Interstitial N in wurtzite ZnO (P63mc) (charge +1, spin 1, about Cs symmetry, nucleus: Zn with 4 O at 1.92 to 2.13 Å, 2.85 Å from the atom with the most spin) was studied in DFT-HSE06, where its ⁶⁷Zn quadrupolar coupling constant CQ equals 42.5 MHz, its electric field gradient asymmetry parameter equals 0.10, its local spin population from Voronoi analysis equals 0.014 electrons, its integrated s spin density inside the atomic PAW sphere equals 0.001 electrons, its atomic p spin population ρp (PAW sphere) equals 0.004 electrons and its d contribution to the site's PAW-sphere spin magnetisation equals 0.008 electrons.

The (N_{O} + F_{O}) complex in monoclinic InGaZnO₄ (indium gallium zinc oxide) (No. 10) (Ga and Zn ordered in rows, charge +1, spin 1/2, on the O site with 2 Ga and 2 Zn at a mean 2.03 Å and the O site with 3 In and 1 Zn at a mean 2.12 Å, about Cs symmetry, nucleus: Zn with 4 O at 1.94 to 2.02 Å, 2.57 Å from the atom with the most spin) was studied in PBEsol on HSE06 geometries, where its ⁶⁷Zn quadrupolar coupling constant CQ equals 8.75 MHz and its local spin population from Voronoi analysis equals 0.025 electrons.